Calculated properties

* Tb(SeO₃)Cl (#62): r2SCAN one-dimensional rms displacement of Tb atoms at 298 K 0.090 Å, one-dimensional rms displacement of Se atoms at 298 K 0.100 Å, one-dimensional rms displacement of Cl atoms at 298 K 0.153 Å, one-dimensional rms displacement of O atoms at 298 K 0.127 Å
* SrLu2O4 (Pnma): r2SCAN one-dimensional rms displacement of Sr atoms at 298 K 0.076 Å, one-dimensional rms displacement of Lu atoms at 298 K 0.062 Å, one-dimensional rms displacement of O atoms at 298 K 0.076 Å